[HSE06] Pb2CdSTe2 (11-20) (P-3m1), 6.5 Å film: electron affinity = 3.9 eV
[r2SCAN+SOC] SrRh6SbAs3 (P-6m2), neutral Rh vacancy (11-fold site), 33-atom cell, from the pure elements (remark: doubtful: it includes the strain energy of another functional's geometry): formation energy = 0.9 eV
[HSE06] beta′-MoO3 (P21/c), Ag substituting for Mo (site 1 of 2), 1 in 8 (remark: doubtful: the cell isn't fully relaxed): calculated widest gap near the Fermi level = 1.780 eV, calculated gap between filled and empty levels = 1.780 eV, net spin moment of the cell = 3 μB, largest spin moment on one atom = 1.653 μB [measured: undoped MoO3 (α, orthorhombic): band gap = 3.0 eV (bulk, approximate value)]
[r2SCAN] CuGaAl (P4/nmm), neutral vacant gallium site, 24-atom cell: density of states within about 0.4 eV of the Fermi level = 0.323 states/eV per atom
[HSE06] CdHg4Zn3Te8 (Cmm2), neutral zinc-on-mercury antisite defect (site 1 of 3), 32-atom cell: calculated widest gap near the Fermi level = 0.890 eV, calculated gap between filled and empty levels = 0.890 eV
[r2SCAN] HfSn2S6 (C2/m): mean electron effective mass = 0.77 electron masses
[MGGAC] SnGeTe2 (Pmc2_1), 2D form, 2 layers (remark: doubtful: the cells may differ in a second way, such as a distortion that only some of them made, so their differences needn't come from the stated change): ionization potential = 4.0 eV
[HSE06] Al3B2P5 (R3m), gallium replacing aluminum (site 2 of 3), 1 in 9: calculated widest gap near the Fermi level = 1.588 eV, calculated gap between filled and empty levels = 1.588 eV
[rVV10] FeRhSe2 (P-4m2): volume = 20 Å³ per atom
[HSE06] ZnGa2SiAs4 (I-42m): lattice constant a = 5.658 Å, lattice constant c = 11.15 Å, density = 4.957 g/cm³, mean distance to the nearest neighbour = 2.403 Å, mean distance from Ga to its 4 nearest neighbours = 2.458 Å
[optPBE-vdW] Y6C2N (C2/m): density of states within about 0.4 eV of the Fermi level = 0.800 states/eV per atom
[r2SCAN] Hf3Si3N8 (C2), Ga substituting for Si (site 2 of 2), 1 in 6: net spin moment of the cell = 1 μB, largest spin moment on one atom = 0.201 μB